{"formula": "aqueous conversion of [Ga(C3H6NO3)(H2O)4]²⁺ (octahedral, singlet, ligand bound by 1 amine N and 1 carboxyl O, protonated at alcohol O) to [Ga(C3H7NO3)(OH)(H2O)4]²⁺ (octahedral, singlet, ligand bound by 1 carboxyl O, protonated at alcohol O and amine N)", "case": "balanced by liquid water; ligand, in any protonation state: L-serinate", "xc": "r2SCAN-D4/SMD//B3LYP-D4 with no outer waters", "remark": "not checked against measurements", "standard Gibbs free energy change at 25 °C [kJ/mol]": 6.2}
{"formula": "aqueous conversion of [MoO2(C2H4NO2)(OH)(H2O)] (distorted octahedral, singlet, ligand bound by 1 amine N and 1 carboxyl O) to [MoO3(C2H5NO2)] (tetrahedral, singlet, ligand bound by 1 carboxyl O, protonated at amine N)", "case": "balanced by liquid water; ligand, in any protonation state: glycinate", "xc": "r2SCAN-D4/SMD//B3LYP-D4 with no outer waters", "remark": "not checked against measurements", "standard Gibbs free energy change at 25 °C [kJ/mol]": 1.4}
{"formula": "aqueous conversion of [Zn(C2H3O2)(H2O)5]⁺ (octahedral, singlet, ligand bound by 1 carboxyl O) to [Zn(C2H3O2)(H2O)3]⁺ (trigonal bipyramidal, singlet, ligand bound by 2 carboxyl O)", "case": "balanced by liquid water; ligand, in any protonation state: acetate", "xc": "ωB97M-V/SMD//B3LYP-D4 with no outer waters", "remark": "not checked against measurements", "standard Gibbs free energy change at 25 °C [kJ/mol]": 7.1}
{"formula": "aqueous conversion of [Sn(C2H3N3)(OH)(H2O)2]⁺ (distorted seesaw, singlet, ligand bound by 1 ring N, protonated at ring N) to [Sn(C2H3N3)(OH)(H2O)3]⁺ (square pyramidal, singlet, ligand bound by 1 ring N, protonated at ring N)", "case": "balanced by liquid water; ligand, in any protonation state: 1,2,4-triazole", "xc": "PBE0-D3(BJ)/SMD//B3LYP-D4 with no outer waters", "remark": "not checked against measurements", "standard Gibbs free energy change at 25 °C [kJ/mol]": 12.5}
{"formula": "aqueous conversion of [RuO(H2O)5]²⁺ (octahedral, triplet) to [Ru(OH)2(H2O)4]²⁺ (octahedral, singlet)", "case": "atom balance closed with H2O(liq)", "xc": "PBE0-D3(BJ)/SMD//B3LYP-D4 with no outer waters", "remark": "not checked against measurements", "standard Gibbs free energy change at 25 °C [kJ/mol]": 24.0}
{"formula": "aqueous conversion of [Cu(C3H4N2)(H2O)2]⁺ (distorted T-shaped, singlet, ligand bound by 1 ring N, protonated at ring N) to [Cu(C3H4N2)(H2O)]⁺ (linear, singlet, ligand bound by 1 ring N, protonated at ring N)", "case": "balanced by liquid water; ligand, in any protonation state: imidazole", "xc": "r2SCAN-D4/SMD//B3LYP-D4 with no outer waters", "remark": "not checked against measurements", "standard Gibbs free energy change at 25 °C [kJ/mol]": -0.1}
{"formula": "aqueous conversion of [CrF(H2O)5]⁺ (octahedral, quintet) to [CrF(H2O)4]⁺ (square pyramidal, quintet)", "case": "atom balance closed with H2O(liq)", "xc": "PBE0-D3(BJ)/SMD//B3LYP-D4 with no outer waters", "remark": "not checked against measurements", "standard Gibbs free energy change at 25 °C [kJ/mol]": -7.3}
{"formula": "aqueous conversion of [Nb(C6H6O7)(OH)3] (distorted octahedral, singlet, ligand bound by 1 alcohol O and 2 carboxyl O, protonated at carboxyl O ×2) to [NbO(C6H6O7)(OH)(H2O)2] (octahedral, singlet, ligand bound by 1 alcohol O and 1 carboxyl O, protonated at carboxyl O ×2)", "case": "balanced by liquid water; ligand, in any protonation state: citrate", "xc": "LC-ωPBE-D3(BJ)/SMD//B3LYP-D4 with no outer waters", "remark": "not checked against measurements", "standard Gibbs free energy change at 25 °C [kJ/mol]": 18.9}
{"formula": "aqueous conversion of [Al(C4H3O6)(H2O)3] (octahedral, singlet, ligand bound by 1 alcohol O and 2 carboxyl O, protonated at alcohol O) to [Al(C4H4O6)(OH)(H2O)3] (octahedral, singlet, ligand bound by 1 alcohol O and 1 carboxyl O, protonated at alcohol O and carboxyl O)", "case": "balanced by liquid water; ligand, in any protonation state: L-tartrate", "xc": "PBE0-D3(BJ)/SMD//B3LYP-D4 with no outer waters", "remark": "not checked against measurements", "standard Gibbs free energy change at 25 °C [kJ/mol]": 21.2}
{"formula": "aqueous conversion of [Hg(C2H3O2)(H2O)3]⁺ (roughly trigonal bipyramidal, singlet, ligand bound by 2 carboxyl O) to [Hg(C2H3O2)(H2O)4]⁺ (square pyramidal, singlet, ligand bound by 1 carboxyl O)", "case": "balanced by liquid water; ligand, in any protonation state: acetate", "xc": "r2SCAN-D4/SMD//B3LYP-D4 with no outer waters", "remark": "not checked against measurements", "standard Gibbs free energy change at 25 °C [kJ/mol]": 4.2}
{"formula": "the aqueous conversion of [YF3(H2O)4] (capped octahedral, singlet) to [YF3(H2O)3] (octahedral, singlet)", "case": "balanced by liquid water", "xc": "PBE0-D3(BJ)/SMD//B3LYP-D4 with no outer waters", "remark": "not checked against measurements", "standard Gibbs free energy change at 25 °C [kJ/mol]": -7.8}
{"formula": "aqueous conversion of [BiF2(H2O)5]⁺ (pentagonal bipyramidal, singlet) to [BiF2(H2O)6]⁺ (square antiprismatic, singlet)", "case": "atom balance closed with H2O(liq)", "xc": "ωB97M-V/SMD//B3LYP-D4 with 12 explicit outer waters and a learned potential's vibrations", "remark": "not checked against measurements; unsure by about 10 kJ/mol", "standard Gibbs free energy change at 25 °C [kJ/mol]": 4.0}
{"formula": "aqueous conversion of [GeF3(OH)2]⁻ (trigonal bipyramidal, singlet) to [GeF3(OH)2(H2O)]⁻ (octahedral, singlet)", "case": "atom balance closed with H2O(liq)", "xc": "ωB97M-V/SMD//B3LYP-D4 with no outer waters", "remark": "not checked against measurements", "standard Gibbs free energy change at 25 °C [kJ/mol]": 24.1}
{"formula": "aqueous conversion of [Co(OH)4(H2O)2]⁻ (octahedral, singlet) to [Co(OH)4(H2O)]⁻ (trigonal bipyramidal, quintet)", "case": "atom balance closed with H2O(liq)", "xc": "r2SCAN-D4/SMD//B3LYP-D4 with no outer waters", "remark": "not checked against measurements", "standard Gibbs free energy change at 25 °C [kJ/mol]": -31.2}
{"formula": "the aqueous conversion of [Fe(C3H7NO2)(OH)(H2O)4]²⁺ (octahedral, sextet, ligand bound by 1 carboxyl O, protonated at amine N) to [Fe(C3H7NO2)(OH)(H2O)3]²⁺ (octahedral, sextet, ligand bound by 2 carboxyl O, protonated at amine N)", "case": "balanced by liquid water; ligand, in any protonation state: β-alaninate", "xc": "PBE0-D3(BJ)/SMD//B3LYP-D4 with no outer waters", "remark": "not checked against measurements", "standard Gibbs free energy change at 25 °C [kJ/mol]": 1.4}
{"formula": "aqueous conversion of [Sr(SO4)(H2O)7] (dodecahedral, singlet, ligand bound by 1 sulfuryl O) to [Sr(SO4)(H2O)5] (pentagonal bipyramidal, singlet, ligand bound by 2 sulfuryl O)", "case": "balanced by liquid water; ligand, in any protonation state: sulfate", "xc": "LC-ωPBE-D3(BJ)/SMD//B3LYP-D4 with no outer waters", "remark": "not checked against measurements", "standard Gibbs free energy change at 25 °C [kJ/mol]": -5.2}
{"formula": "aqueous conversion of [Hg(H2O)6]²⁺ (octahedral, singlet) to [Hg(H2O)7]²⁺ (capped octahedral, singlet)", "case": "atom balance closed with H2O(liq)", "xc": "ωB97M-V/SMD//B3LYP-D4 with no outer waters", "remark": "not checked against measurements", "standard Gibbs free energy change at 25 °C [kJ/mol]": 3.3}
{"formula": "aqueous conversion of [Al(C6H6O7)(H2O)3]⁺ (octahedral, singlet, ligand bound by 1 alcohol OH and 2 carboxyl O, protonated at carboxyl O and coordinated alcohol O) to [Al(C6H6O7)(H2O)4]⁺ (octahedral, singlet, ligand bound by 1 alcohol O and 1 carboxyl O, protonated at carboxyl O ×2)", "case": "balanced by liquid water; ligand, in any protonation state: citrate", "xc": "ωB97M-V/SMD//B3LYP-D4 with no outer waters", "remark": "not checked against measurements", "standard Gibbs free energy change at 25 °C [kJ/mol]": 21.1}
{"formula": "the aqueous conversion of [Ru(NH2OH)2(H2O)4]³⁺ (octahedral, doublet, ligand bound by 1 O on N and 1 amine N, protonated at O on N and amine N) to [Ru(NH2OH)2(H2O)4]³⁺ (octahedral, doublet, ligand bound by 2 O on N, protonated at amine N ×2)", "case": "ligand, in any protonation state: hydroxylamine", "xc": "PBE0-D3(BJ)/SMD//B3LYP-D4 with no outer waters", "remark": "not checked against measurements", "standard Gibbs free energy change at 25 °C [kJ/mol]": 3.8}
{"formula": "aqueous conversion of [VOCl2(H2O)3]⁺ (distorted octahedral, singlet) to [VOCl2(H2O)2]⁺ (square pyramidal, singlet)", "case": "atom balance closed with H2O(liq)", "xc": "r2SCAN-D4/SMD//B3LYP-D4 with no outer waters", "remark": "not checked against measurements", "standard Gibbs free energy change at 25 °C [kJ/mol]": 20.1}
{"formula": "aqueous conversion of [Sb(C2H3O2)(OH)2(H2O)] (seesaw, singlet, ligand bound by 1 carboxyl O) to [Sb(C2H4O2)(OH)3] (seesaw, singlet, ligand bound by 1 carboxyl O, protonated at carboxyl O)", "case": "balanced by liquid water; ligand, in any protonation state: acetate", "xc": "PBE0-D3(BJ)/SMD//B3LYP-D4 with no outer waters", "remark": "not checked against measurements", "standard Gibbs free energy change at 25 °C [kJ/mol]": 2.2}
{"formula": "aqueous conversion of [B(O2)(OH)3]²⁻ (tetrahedral, singlet, ligand bound by 1 O) to [BO2(HO2)]²⁻ (trigonal planar, singlet, ligand bound by 1 O, protonated at O)", "case": "balanced by liquid water; ligand, in any protonation state: peroxide", "xc": "r2SCAN-D4/SMD//B3LYP-D4 with no outer waters", "remark": "not checked against measurements", "standard Gibbs free energy change at 25 °C [kJ/mol]": 1.4}
{"formula": "aqueous conversion of [In(CH3S)(H2O)5]²⁺ (distorted octahedral, singlet, ligand bound by 1 thiol S) to [In(CH3S)(H2O)6]²⁺ (pentagonal bipyramidal, singlet, ligand bound by 1 thiol S)", "case": "balanced by liquid water; ligand, in any protonation state: methanethiolate", "xc": "LC-ωPBE-D3(BJ)/SMD//B3LYP-D4 with no outer waters", "remark": "not checked against measurements", "standard Gibbs free energy change at 25 °C [kJ/mol]": 24.7}
{"formula": "the aqueous conversion of [WO2(C2H3O2)(OH)2(H2O)]⁻ (distorted octahedral, singlet, ligand bound by 1 carboxyl O) to [WO2(C2H3O2)(OH)2]⁻ (octahedral, singlet, ligand bound by 2 carboxyl O)", "case": "balanced by liquid water; ligand, in any protonation state: acetate", "xc": "r2SCAN-D4/SMD//B3LYP-D4 with no outer waters", "remark": "not checked against measurements", "standard Gibbs free energy change at 25 °C [kJ/mol]": -1.9}
{"formula": "aqueous conversion of [Ti(SO3)(OH)2(H2O)2] (distorted octahedral, singlet, ligand bound by 2 O) to [Ti(SO3)(OH)2(H2O)] (trigonal bipyramidal, singlet, ligand bound by 2 O)", "case": "balanced by liquid water; ligand, in any protonation state: sulfite", "xc": "r2SCAN-D4/SMD//B3LYP-D4 with no outer waters", "remark": "not checked against measurements", "standard Gibbs free energy change at 25 °C [kJ/mol]": 12.2}
{"formula": "the aqueous conversion of [MoO(H2O)5]²⁺ (distorted octahedral, singlet) to [Mo(OH)2(H2O)4]²⁺ (octahedral, triplet)", "case": "balanced by liquid water", "xc": "r2SCAN-D4/SMD//B3LYP-D4 with no outer waters", "remark": "not checked against measurements", "standard Gibbs free energy change at 25 °C [kJ/mol]": -10.5}
{"formula": "aqueous conversion of C4H4O4 (singlet, protonated at carboxyl O ×2) to C4H4O4 (singlet, closed by a hydrogen bond from an acidic OH to another of its oxygens, protonated at carboxyl O ×2)", "case": "ligand, in any protonation state: maleate", "xc": "LC-ωPBE-D3(BJ)/SMD//B3LYP-D4 with no outer waters", "remark": "not checked against measurements", "standard Gibbs free energy change at 25 °C [kJ/mol]": 2.5}
{"formula": "aqueous conversion of [B(C2H3O2)(OH)2] (trigonal planar, singlet, ligand bound by 1 carboxyl O) to [B(C2H3O2)(OH)2(H2O)] (tetrahedral, singlet, ligand bound by 1 carboxyl O)", "case": "balanced by liquid water; ligand, in any protonation state: acetate", "xc": "PBE0-D3(BJ)/SMD//B3LYP-D4 with no outer waters", "remark": "not checked against measurements", "standard Gibbs free energy change at 25 °C [kJ/mol]": 26.7}
{"formula": "aqueous conversion of [Sb(C2H4NO2)(OH)2(H2O)] (roughly square pyramidal, singlet, ligand bound by 1 amine N and 1 carboxyl O) to [Sb(C2H5NO2)(OH)3] (seesaw, singlet, ligand bound by 1 carboxyl O, protonated at amine N)", "case": "balanced by liquid water; ligand, in any protonation state: glycinate", "xc": "PBE0-D3(BJ)/SMD//B3LYP-D4 with no outer waters", "remark": "not checked against measurements", "standard Gibbs free energy change at 25 °C [kJ/mol]": -6.5}
{"formula": "aqueous conversion of [Cu(C6H6O7)(H2O)3] (octahedral, doublet, ligand bound by 1 alcohol OH and 2 carboxyl O, protonated at carboxyl O and coordinated alcohol O) to [Cu(C6H6O7)(H2O)2] (square pyramidal, doublet, ligand bound by 1 alcohol O and 2 carboxyl O, protonated at carboxyl O ×2)", "case": "balanced by liquid water; ligand, in any protonation state: citrate", "xc": "ωB97M-V/SMD//B3LYP-D4 with no outer waters", "remark": "not checked against measurements", "standard Gibbs free energy change at 25 °C [kJ/mol]": 6.6}
{"formula": "aqueous conversion of [In(C2H3N3)(OH)(H2O)4]²⁺ (octahedral, singlet, ligand bound by 1 ring N, protonated at ring N) to [In(C2H3N3)(OH)(H2O)5]²⁺ (pentagonal bipyramidal, singlet, ligand bound by 1 ring N, protonated at ring N)", "case": "balanced by liquid water; ligand, in any protonation state: 1,2,3-triazole", "xc": "ωB97M-V/SMD//B3LYP-D4 with no outer waters", "remark": "not checked against measurements", "standard Gibbs free energy change at 25 °C [kJ/mol]": 17.6}
{"formula": "aqueous conversion of [Cr(HPO4)(H2O)5]⁺ (octahedral, quartet, ligand bound by 1 phosphoryl O, protonated at phosphoryl O) to [Cr(HPO4)(H2O)4]⁺ (octahedral, quartet, ligand bound by 2 phosphoryl O, protonated at phosphoryl O)", "case": "balanced by liquid water; ligand, in any protonation state: phosphate", "xc": "ωB97M-V/SMD//B3LYP-D4 with no outer waters", "remark": "not checked against measurements", "standard Gibbs free energy change at 25 °C [kJ/mol]": 1.4}